First-principles data

Crystal, Space group, Theory, Energy of mixing from BeSe and BeS in the F-43m structure [meV/atom]
ordered BeSe0.5S0.5, P-4m2, PET-MAD-S 1.6+D3(BJ) (machine-learned potential), 15.59